Simulation summary

r²SCAN predicts that Ti incorporated on the Ga sublattice in orthorhombic ZnGaNO (Pca2_1) (1 out of 8) (remark: doubtful) has a substitution energy of -1.26 eV.

r²SCAN predicts that Cd incorporated on the Zn sublattice in rock-salt zinc oxide (Fm-3m) (1 out of 16) has a substitution energy of 1.06 eV.

MACE-MPA-0 (machine-learned potential) gives Cu on a lattice site in gray antimony (Sb) (1 out of 32) a substitution energy of 1.01 eV.

vdW-DF2 predicts that La substituting for Hf (site 1 of 2) in HfSnS4 (P3m1) (1 in 6) has a substitution energy of 0.47 eV.